Simulation summary

crystal, system, method, remark, result
NiSi(010) slab with one B atom substituted at the Ni site 1.6 Å below its Ni/Si-terminated surface, "b < a < c setting, B relaxes off-site", rev-vdW-DF2, this method missed its lab check on pure metals, "substitution energy (B taken from gaseous BH3 minus 3/2 H2, Ni returned to ferromagnetic solid Ni) 1.17 eV; segregation energy (from the like site 5.0 Å deep, negative if this site is favored) -0.61 eV"
Mo/Si-terminated tetragonal MoSi₂(110) with one Si atom 4.5 Å below the surface replaced by As, -, rev-vdW-DF2, this method missed its lab check on pure metals, "substitution energy (As taken from gaseous AsH3 minus 3/2 H2, Si returned to solid Si) -0.07 eV"
substitutional Pt at a site 5.2 Å below the Rh(110) surface, -, BEEF-vdW on rescaled rev-vdW-DF2 geometries, the same calculation in rev-vdW-DF2 missed its lab check on pure metals, "substitution energy (Pt taken from solid Pt, Rh returned to solid Rh) -0.03 eV"
Ga in place of one Co atom 2.1 Å below the Al/Co-terminated CoAl(110) surface, -, RPBE on rescaled rev-vdW-DF2 geometries, "the same calculation in rev-vdW-DF2 missed its lab check on pure metals; run without spin, though it may be magnetic; metastable, as a structure with a displaced host atom lies lower", "substitution energy (Ga taken from gaseous GaH3 minus 3/2 H2, Co returned to ferromagnetic solid Co) 0.08 eV; segregation energy (from the like site 4.1 Å deep, negative if this site is favored) -0.77 eV"
substitutional Mn at a lattice site 2.3 Å below the stepped Mo(321) surface, -, rev-vdW-DF2, this method missed its lab check on pure metals, "substitution energy (Mn taken from a free Mn atom, Mo returned to solid Mo) -3.42 eV"
one Hf-for-Si substitution 4.2 Å deep in TaSi₂(10-12) with Si termination, -, RPBE on rescaled rev-vdW-DF2 geometries, the same calculation in rev-vdW-DF2 missed its lab check on pure metals, "substitution energy (Hf taken from solid Hf, Si returned to solid Si) 1.59 eV"
Cu substituting for one Ru atom in the first layer of the Ru(10-10) surface, -, RPBE on rescaled rev-vdW-DF2 geometries, the same calculation in rev-vdW-DF2 missed its lab check on pure metals, "substitution energy (Cu taken from solid Cu, Ru returned to solid Ru) -0.21 eV; segregation energy (from the like site 4.6 Å deep, negative if this site is favored) -1.00 eV"
Ir substituting for one W atom in the first layer of the W(110) surface, -, RPBE on rescaled rev-vdW-DF2 geometries, the same calculation in rev-vdW-DF2 missed its lab check on pure metals, "substitution energy (Ir taken from solid Ir, W returned to solid W) -0.62 eV; segregation energy (from the like site 4.4 Å deep, negative if this site is favored) -1.31 eV"
Si-terminated CoSi₂(111) with one Si atom in the surface plane replaced by B, -, RPBE on rescaled rev-vdW-DF2 geometries, the same calculation in rev-vdW-DF2 missed its lab check on pure metals; the thin clean slab is slightly more stable with its upper planes slid, "substitution energy (B taken from gaseous BH3 minus 3/2 H2, Si returned to solid Si) 0.37 eV"
Al in place of one Ti atom 1.1 Å below the Si/Ti-terminated Ti5Si3(0001) surface, -, RPBE on rescaled rev-vdW-DF2 geometries, the same calculation in rev-vdW-DF2 missed its lab check on pure metals, "substitution energy (Al taken from solid Al, Ti returned to solid Ti) 1.07 eV"
Zn in place of one Nb atom 3.3 Å below the Si-terminated NbSi2(10-12) surface, -, r²SCAN+rVV10 on rescaled rev-vdW-DF2 geometries, the same calculation in rev-vdW-DF2 missed its lab check on pure metals, "substitution energy (Zn taken from solid Zn, Nb returned to solid Nb) 3.39 eV; segregation energy (from the like site 4.1 Å deep, negative if this site is favored) -0.53 eV"
Sc in place of one Ni atom 2.1 Å below the Al/Ni-terminated NiAl(110) surface, -, rev-vdW-DF2, this method missed its lab check on pure metals, "substitution energy (Sc taken from solid Sc, Ni returned to ferromagnetic solid Ni) 1.40 eV; segregation energy (from the like site 4.2 Å deep, negative if this site is favored) -0.48 eV"